* monoclinic Bi2Mg in C2/m, #12: r2SCAN+rVV10 bare Drude plasma energy 5.34 eV, minimum unscreened plasma energy over polarizations 2.88 eV, lowest plasmon excitation energy 13.64 eV, negative of the ratio of the real to the imaginary part of the permittivity at 633 nm 0.34, solar absorptance of an opaque sample 36 %, T_lum (film thickness 10 nm) 24 %
* orthorhombic AuGa in Pnma, #62: r2SCAN bare Drude plasma energy 6.33 eV, minimum unscreened plasma energy over polarizations 5.20 eV, lowest plasmon excitation energy 12.27 eV, negative of the ratio of the real to the imaginary part of the permittivity at 633 nm 0.64, solar absorptance of an opaque sample 27 %, T_lum (film thickness 10 nm) 13 %
* rhombohedral Au4Ga2SnSr in R-3m, #166: r2SCAN bare Drude plasma energy 5.57 eV, minimum unscreened plasma energy over polarizations 2.20 eV, lowest plasmon excitation energy 11.97 eV, negative of the ratio of the real to the imaginary part of the permittivity at 633 nm 0.58, solar absorptance of an opaque sample 28 %, T_lum (film thickness 10 nm) 17 %
* tetragonal Cu2O4Sb2ScSe2 in I4/mmm, #139: r2SCAN+rVV10 bare Drude plasma energy 2.05 eV, minimum unscreened plasma energy over polarizations 0.58 eV, lowest plasmon excitation energy 1.24 eV, extent of the optically clear region above the plasmon energy 0.72 eV, solar absorptance of an opaque sample 67 %, T_lum (film thickness 10 nm) 53 %
* NiSnAs in Pmn21: r2SCAN bare Drude plasma energy 4.86 eV, minimum unscreened plasma energy over polarizations 3.03 eV, lowest plasmon excitation energy 17.07 eV, solar absorptance of an opaque sample 39 %, T_lum (film thickness 10 nm) 15 %, hyperbolic spectral bandwidth Δ(ħω) 0.00 eV
* monoclinic AsBi2La4Se in P2/m, #10: r2SCAN+rVV10 bare Drude plasma energy 3.00 eV, minimum unscreened plasma energy over polarizations 2.95 eV, lowest plasmon excitation energy 0.83 eV, extent of the optically clear region above the plasmon energy 0.14 eV, solar absorptance of an opaque sample 65 %, T_lum (film thickness 10 nm) 44 %
* tetragonal AgHf2NSc in P4/mmm, #123: r2SCAN bare Drude plasma energy 3.28 eV, minimum unscreened plasma energy over polarizations 2.64 eV, lowest plasmon excitation energy 9.35 eV, solar absorptance of an opaque sample 52 %, T_lum (film thickness 10 nm) 26 %, hyperbolic spectral bandwidth Δ(ħω) 0.01 eV
* CaRh3O4 in Pm-3n: r2SCAN bare Drude plasma energy 3.62 eV, solar absorptance of an opaque sample 51 %, T_lum (film thickness 10 nm) 54 %, interband ε_2 averaged over 800–2500 nm 14
* monoclinic Bi4Pd3 in C2/m, #12: r2SCAN bare Drude plasma energy 4.99 eV, minimum unscreened plasma energy over polarizations 4.33 eV, lowest plasmon excitation energy 12.95 eV, negative of the ratio of the real to the imaginary part of the permittivity at 633 nm 0.53, solar absorptance of an opaque sample 32 %, T_lum (film thickness 10 nm) 20 %
* tetragonal LaNb4O6 in P4/mmm, #123: r2SCAN bare Drude plasma energy 3.26 eV, minimum unscreened plasma energy over polarizations 2.03 eV, lowest plasmon excitation energy 13.13 eV, solar absorptance of an opaque sample 55 %, T_lum (film thickness 10 nm) 41 %, hyperbolic spectral bandwidth Δ(ħω) 0.00 eV
* hexagonal PtSb3Ti5 in P63/mcm, #193: r2SCAN bare Drude plasma energy 2.37 eV, minimum unscreened plasma energy over polarizations 2.10 eV, lowest plasmon excitation energy 17.04 eV, negative of the ratio of the real to the imaginary part of the permittivity at 633 nm 0.04, solar absorptance of an opaque sample 45 %, T_lum (film thickness 10 nm) 28 %
* monoclinic COZr2 in C2/c, #15: r2SCAN bare Drude plasma energy 4.98 eV, minimum unscreened plasma energy over polarizations 3.17 eV, lowest plasmon excitation energy 16.60 eV, negative of the ratio of the real to the imaginary part of the permittivity at 633 nm 1.1, solar absorptance of an opaque sample 33 %, T_lum (film thickness 10 nm) 46 %
* monoclinic C4Hf2Ti3 in C2/m, #12: r2SCAN bare Drude plasma energy 3.53 eV, minimum unscreened plasma energy over polarizations 2.55 eV, lowest plasmon excitation energy 21.18 eV, solar absorptance of an opaque sample 52 %, T_lum (film thickness 10 nm) 30 %, hyperbolic spectral bandwidth Δ(ħω) 0.00 eV
* rhombohedral AsMg4Pd3 in R-3m, #166: r2SCAN bare Drude plasma energy 5.53 eV, lowest plasmon excitation energy 13.60 eV, negative of the ratio of the real to the imaginary part of the permittivity at 633 nm 0.53, solar absorptance of an opaque sample 33 %, T_lum (film thickness 10 nm) 26 %, hyperbolic spectral bandwidth Δ(ħω) 0.00 eV
* cubic Fe4HfV in F-43m, #216: r2SCAN bare Drude plasma energy 3.71 eV, lowest plasmon excitation energy 9.51 eV, negative of the ratio of the real to the imaginary part of the permittivity at 633 nm 0.12, solar absorptance of an opaque sample 39 %, T_lum (film thickness 10 nm) 16 %, interband ε_2 averaged over 800–2500 nm 42
* tetragonal AuPtW in P4/nmm, #129: r2SCAN bare Drude plasma energy 5.68 eV, minimum unscreened plasma energy over polarizations 3.75 eV, negative of the ratio of the real to the imaginary part of the permittivity at 633 nm 0.40, solar absorptance of an opaque sample 34 %, T_lum (film thickness 10 nm) 17 %, hyperbolic spectral bandwidth Δ(ħω) 0.00 eV
* rhombohedral BaIrNi2 in R-3m, #166: r2SCAN bare Drude plasma energy 3.30 eV, minimum unscreened plasma energy over polarizations 1.33 eV, lowest plasmon excitation energy 9.10 eV, negative of the ratio of the real to the imaginary part of the permittivity at 633 nm 0.25, solar absorptance of an opaque sample 44 %, T_lum (film thickness 10 nm) 29 %
* hexagonal GaLaPt in P63/mmc, #194: r2SCAN bare Drude plasma energy 4.34 eV, minimum unscreened plasma energy over polarizations 4.15 eV, lowest plasmon excitation energy 4.68 eV, extent of the optically clear region above the plasmon energy 0.00 eV, negative of the ratio of the real to the imaginary part of the permittivity at 633 nm 0.78, solar absorptance of an opaque sample 40 %
* tetragonal Mo2Rh3Zn in P4/mmm, #123: r2SCAN bare Drude plasma energy 6.40 eV, minimum unscreened plasma energy over polarizations 5.81 eV, lowest plasmon excitation energy 10.69 eV, negative of the ratio of the real to the imaginary part of the permittivity at 633 nm 0.07, solar absorptance of an opaque sample 33 %, T_lum (film thickness 10 nm) 11 %
* tetragonal Ru5TiZr4 in P4/mmm, #123: r2SCAN bare Drude plasma energy 4.58 eV, minimum unscreened plasma energy over polarizations 4.37 eV, lowest plasmon excitation energy 11.71 eV, solar absorptance of an opaque sample 44 %, T_lum (film thickness 10 nm) 18 %, hyperbolic spectral bandwidth Δ(ħω) 0.00 eV
* tetragonal Al2Pd5Y in I4/mmm, #139: r2SCAN bare Drude plasma energy 4.08 eV, minimum unscreened plasma energy over polarizations 3.23 eV, solar absorptance of an opaque sample 46 %, T_lum (film thickness 10 nm) 26 %, hyperbolic spectral bandwidth Δ(ħω) 0.00 eV, interband ε_2 averaged over 800–2500 nm 26
* tetragonal B4Os4Sm in P42/n, #86: r2SCAN bare Drude plasma energy 2.01 eV, minimum unscreened plasma energy over polarizations 1.95 eV, lowest plasmon excitation energy 21.46 eV, solar absorptance of an opaque sample 52 %, T_lum (film thickness 10 nm) 22 %, hyperbolic spectral bandwidth Δ(ħω) 0.00 eV
* La2In3Al2 in C2/m: r2SCAN bare Drude plasma energy 3.54 eV, minimum unscreened plasma energy over polarizations 2.43 eV, lowest plasmon excitation energy 12.11 eV, negative of the ratio of the real to the imaginary part of the permittivity at 633 nm 0.05, solar absorptance of an opaque sample 39 %, T_lum (film thickness 10 nm) 17 %
* rhombohedral C4MoNTi4 in R-3m, #166: r2SCAN bare Drude plasma energy 4.18 eV, minimum unscreened plasma energy over polarizations 3.71 eV, lowest plasmon excitation energy 12.60 eV, solar absorptance of an opaque sample 47 %, T_lum (film thickness 10 nm) 38 %, hyperbolic spectral bandwidth Δ(ħω) 0.00 eV